First-principles data

## gas-phase dissociation Bi(OMe)2 → Bi(OMe) + OCH3
CCSD(T)//ωB97X-D3(BJ) results
remark: not checked against measurements
D_0: 2.23 eV

## gaseous Co(acac)2, acac: acetylacetonato
ωB97M-V//PBE0-D3(BJ) results
energy of the doublet relative to the quartet: 42.2 kJ/mol

## monoclinic O2Zr in P21/c, monoclinic, Nb on the Zr site
r²SCAN with HSE06 band edges results
remark: less sure for a partly filled d or f shell; the host's gap may be too narrow; this method missed its lab check
E(+/0) - E_VBM: 3.92 eV
E_CBM - E(+/0): 1.28 eV
E(0/-) - E_VBM: 4.42 eV
E_CBM - E(0/-): 0.79 eV

## OH-terminated amorphous Al2O3 (7.2 OH nm⁻²), Nb atom (bonded to 5 Cl, and to O of the surface) of intact adsorbed NbCl5, coverage 0.90 × 10¹⁴ cm⁻²
r²SCAN ΔSCF on r²SCAN+rVV10 geometries results
remark: not checked against measurements; one small patch, and a learned potential made the glass; the surface is metastable, as it has a lower form; less sure, as electrons probably drifted into a level that the hole pulls down; less sure for a transition metal in a compound
Nb 3d5/2 core-level shift with respect to Nb bound to 5 Cl atoms in gaseous NbCl5: -1.65 eV
final-state effect on the Nb 3d5/2 core-electron binding energy shift from Nb bonded to 5 Cl in gaseous NbCl5: -1.05 eV

## AsTa in I41md, tetragonal, freestanding 0.45 nm thick membrane with (112) surface orientation, made, asymmetric slab of 4 atomic layers, Ta-terminated top surface
RPBE on rescaled r²SCAN geometries results
remark: this method missed its lab check on elements' work functions; counted from a Fermi level inside its gap
electron work function W, mean of the top and bottom sides: 4.33 eV

## an adlayer of CHC on Si-terminated ZrSi2(021) (axes c < a < b), 0.92 nm² cell
rev-vdW-DF2 results
remark: not checked against measurements
average formation energy per adsorbate at a coverage of 1.1 nm⁻², relative to gas-phase CH4 and H2: 2.72 eV
average formation energy per adsorbate at a coverage of 2.2 nm⁻², relative to gas-phase CH4 and H2: 2.74 eV
average formation energy per adsorbate at a coverage of 3.3 nm⁻², relative to gas-phase CH4 and H2: 2.75 eV
average formation energy per adsorbate at a coverage of 5.5 nm⁻², relative to gas-phase CH4 and H2: 2.91 eV
average formation energy per adsorbate at a coverage of 6.6 nm⁻², relative to gas-phase CH4 and H2: 2.93 eV

## Hf0.5Zr0.5O2:La (Pca2₁, 12.5% cation-site substitution, 3.12% of O sites vacant for charge balance), (111) growth plane, 0% biaxial strain, disorder represented by a single quasi-random Hf14Zr14La4O62 supercell
r²SCAN+rVV10 results
effective coordination number of La: 7.2
mean La bond length: 2.432 Å
effective coordination number of Hf: 6.6
mean Hf bond length: 2.133 Å
effective coordination number of Zr: 6.2
mean Zr bond length: 2.132 Å

## a-InGaZnO4, O vacancy holding one H (charge 0; as H on metal; the missing O was bonded to 3 In and 1 Ga; nearest metals Ga at 1.7 Å, In at 2.0 Å, In at 2.3 Å, In at 2.5 Å and Ga at 3.4 Å)
r²SCAN results
remark: not checked against measurements; a learned potential made the glass; this form is never the stable one in HSE06
standard deviation of the full EPR spectrum due to In, Ga and H hyperfine splittings: 46.5 mT
standard deviation of the complete electron paramagnetic resonance line shape from hyperfine coupling to all indium, gallium and hydrogen nuclei but the single largest contributor: 35.4 mT
PR_spin (fraction of cell, ≈170 atoms): 0.052

## the gas-phase reaction Hf(CH3)2Cp2 + SiF(OH)(OSiH3)2 → Hf(OSiF(OSiH3)2)(CH3)Cp2 + CH4, second reactant: a molecular model of a silanol beside a fluoride; surface modeled: silica
ωB97X-D3(BJ) results
activation entropy at 298 K and 1 bar relative to the separated reactants on the singlet surface: -242.7 J/(mol K)
ΔZPVE from the separated reactants to the singlet TS: 6.2 kJ mol⁻¹

## SiF3CH3(ads) → SiF2CH3(ads) + F(ads) on Si-terminated CoSi2(111)
optB88-vdW//rev-vdW-DF2 results
remark: the same calculation in rev-vdW-DF2 missed its lab check
E_a from the adsorbed reactant: 1.17 eV
E_TS − E(gas-phase reactant): 0.81 eV

## Ga-N hydrolysis step in acidic wet etching of GaN (modeled by the Ga(OH)2(H2O)-NH2 cluster) with aqueous H3O⁺, microsolvated by 3 additional H2O, c(etchant) = 1 mol/L, bond hydrolysis
ωB97M-V/SMD//B3LYP-D4 results
remark: this method missed its lab check; the metal has fewer neighbors than in many solids, so may react far more easily than its film; the metal may hold too few waters; ωB97M-V's barriers on metals are below measured ones
contribution of the gas-phase electronic energy to Δ‡G at T = 25 °C: 42.7 kJ mol⁻¹
continuum solvation contribution to the Gibbs energy of activation at 25 °C: 7.5 kJ mol⁻¹
zero-point correction to the Gibbs free energy barrier at 25 °C: -7.1 kJ mol⁻¹
thermal enthalpy contribution to ΔG‡ at 25 °C: 0.4 kJ mol⁻¹
activation entropy term −TΔS‡ at 25 °C: -1.9 kJ mol⁻¹

## tantalum-doped tetragonal ZrO2 (P42/nmc), 12.5% of cation sites occupied by Ta, with compensating vacancies on 3.12% of cation sites, zero stress, one Zr27Ta4O64 special quasirandom structure (SQS)
LDA results
remark: the same calculation in r2SCAN+rVV10 missed its lab check
energy above the polar orthorhombic phase (Pca2_1): 13.1 meV per formula unit

## O-covered NiAl(110) at a coverage of 17.3 O atoms/nm², starting from the clean surface, 0.92 nm² slab cell
r²SCAN+rVV10 results
remark: a rebuilt layer, which a real surface needn't reach; from a provisional projection; r2SCAN+rVV10's magnetism here may be an artefact
mean ICOHP in the unmodified structure for the back bonds to Ni that remain intact when surface Al binds 2 added O and is lifted: -1.35 eV
avg. intact Al-Ni back-bond ICOHP (after modification, lifted surface Al bonded to 2 added O): -2.19 eV

## O-site F dopant in amorphous InGaZnO (In/Ga/Zn = 2/3/1), O site, pre-defect bonds 1.84/1.87 Å to Ga and 2.07 Å to In, E_F = E_C, vs. ½F2 and ½O2
HSE06 results
remark: a learned potential made the glass; not checked against measurements; one site in one model; includes a lasting rearrangement of the glass
E_f (q = -1): 0.91 eV

## aqueous [MoOF5(OH)]³⁻ ion, pentagonal bipyramidal, doublet
ωB97M-V/SMD//B3LYP-D4 with no outer waters results
smallest Wiberg bond order among the Mo–F bonds: 0.30
maximum Mo–F bond order (Wiberg): 0.52
Mo–oxo bond order (Wiberg): 1.48
Wiberg index W_Mo–OH: 0.68

## amorphous multicomponent oxide with In, Ga and Zn cations in a mole ratio of 2:1:2, O atom (bonded to 2 In and 1 Zn; 3.75 Å from the defect) at an O vacancy holding two H (charge +2; as one H on metal and a hydroxyl; the missing O was bonded to 2 In, 1 Ga and 1 Zn; nearest metals Zn at 1.9 Å, In at 2.2 Å, Ga at 2.4 Å, In at 2.6 Å and Zn at 3.2 Å)
r²SCAN results
remark: such values missed their lab check; a learned potential made the glass
C_Q (e²qQ/h) of ¹⁷O: 5.02 MHz
asymmetry parameter η of the electric field gradient tensor: 0.14